First-principles data

compound, method, remark, share of the nitride etch rate (ER) from the helper molecule, log10 of the nitride etch rate in nm/min, log10 of the nitride selectivity
"HF with O=C(O)C(F)F as an additive (temperature 275 °C, pressure 15000 Pa)", B3LYP-D3(BJ) saddle energies with OrbMol vibrations in Eyring rates, "the pressure is the additive's, beside 1,000 Pa of HF", 0.92, -1.58, 3.61